- trigonal ordered In0.5Ga0.5S0.75Se0.25 (space group P3m1, no. 156), neutral native sulfur interstitial, 32-atom supercell, elemental reference states: PBE+D3(BJ) formation energy 1.41 eV
- monoclinic Al3As3N8 (space group Pm, no. 6), neutral interstitial hydrogen, 28-atom supercell, elemental reference states: PBE+D3(BJ) (remark: doubtful: it includes the strain energy of another functional's geometry) formation energy -1.20 eV
- rhombohedral YSc4N5 (space group R-3m, no. 166), neutral nitrogen-site vacancy (site 3 of 3), 30-atom supercell, elemental reference states: PET-OMat-S (machine-learned potential) formation energy 3.20 eV
- triclinic NbOI2 (space group P1, no. 1), neutral niobium-site vacancy, 32-atom supercell, elemental reference states: LDA (remark: doubtful: it includes the strain energy of another functional's geometry) formation energy 6.16 eV
- alpha-AlF3 (space group R-3c), neutral F vacancy, 32-atom cell, F-rich: SevenNet-l3i5 (machine-learned potential) formation energy 6.50 eV
- GeSb2Te4, neutral antimony on the germanium site in a sheet, 28-atom supercell, elemental reference states: BLYP (remark: doubtful: it includes the strain energy of another functional's geometry) formation energy 0.57 eV
- rhombohedral CoNiTi2O6 (space group R3, no. 146), neutral cobalt on the titanium site (site 1 of 2), 40-atom supercell, elemental reference states: r2SCAN+rVV10 (remark: not the ground state; doubtful: it includes the strain energy of another functional's geometry) formation energy 6.73 eV
- triclinic SnGeSi4 (space group P-1, no. 2), neutral tin-site vacancy, 36-atom supercell, elemental reference states: vdW-DF-cx (remark: doubtful: it includes the strain energy of another functional's geometry) formation energy 3.15 eV